DFT results

## SrTaPt (P4/nmm, tetragonal)
DFT-PBEsol results
volume per atom: 25.0 A^3/atom

## K2TlInBr4 (P2/m)
MACE-MPA-0 (machine-learned potential) results
volume per atom: 38.4 A^3/atom

## MgIn2GeN4 (I-42m, tetragonal), under biaxial strain of -0.5% in the (100) plane
DFT-r2SCAN results
volume per atom: 13.5 A^3/atom

## Mn2SnS4 (Cmmm, orthorhombic)
DFT (LDA) results
volume per atom: 18.1 A^3/atom